DFT results

compound, system, method, remark, hole optical effective mass [mₑ], bare free-carrier plasmon energy [eV]
GaP (space group F-43m) doped with 3.9×10²⁰ cm⁻³ Mg occupying 1.56% of the Ga sublattice, "periodic array of neutral dopants, at the undoped r2SCAN lattice, no spin-orbit coupling", DFT-r2SCAN, the same calculation in HSE06 missed its lab check, 0.465, 1.07
GaP (space group F-43m) doped with 3.9×10²⁰ cm⁻³ Be occupying 1.56% of the Ga sublattice, "periodic array of neutral dopants, at the undoped r2SCAN lattice, no spin-orbit coupling", DFT-r2SCAN, the same calculation in HSE06 missed its lab check, 0.446, 1.09
crystalline BAs (F-43m) containing 6.25 C_As impurities per hundred As sites (2.3×10²¹ cm⁻³), "periodic array of neutral dopants, at the undoped r2SCAN lattice, no spin-orbit coupling", HSE06 on r2SCAN geometries, this method missed its lab check, 0.381, 2.87
P-4m2 phase of GaAlAs₂ in which zinc substitutes for 12.5% of the aluminum atoms (1.4×10²¹ dopants per cm³), "ordered alloy, periodic array of neutral dopants, at the undoped r2SCAN lattice, no spin-orbit coupling", TASK on r2SCAN geometries, the same calculation in HSE06 missed its lab check, 0.499, 1.94
crystalline BAs (F-43m) containing 3.12 Mg_B impurities per hundred B sites (1.1×10²¹ cm⁻³), "periodic array of neutral dopants, at the undoped r2SCAN lattice, no spin-orbit coupling", HSE06 on r2SCAN geometries, "this method missed its lab check; the mass is rough, as the band is strongly mixed", 0.400, 1.98
InAs (F-43m) with Sn on 3.12% of the As sites (5.6×10²⁰ cm⁻³), "periodic array of neutral dopants, at the undoped r2SCAN+rVV10 lattice, no spin-orbit coupling", TASK on r2SCAN geometries, "the same calculation in HSE06 missed its lab check; the mass is rough, as the band is strongly mixed", 0.459, 1.29
Fd-3m diamond doped to a level of 5.5×10²¹/cm³ by replacing 3.12% of its C with B, "periodic array of neutral dopants, at the undoped r2SCAN lattice, no spin-orbit coupling", HSE06 on r2SCAN geometries, this method missed its lab check, 0.543, 3.75